Computed values

compound & symmetry & case & method & remark & result \\
\hline
NbO$_4$W & Cmmm & ε_[010] = +1.6%, uniaxial & PET-OMAD-S (machine-learned potential) & - & mean atomic volume 11 A^3/atom \\
Lu2AsPO8 & #119 & - & SevenNet-0+D3(BJ) (machine-learned potential) & without LO-TO splitting & top zone-centre optical mode 1004 cm^-1 \\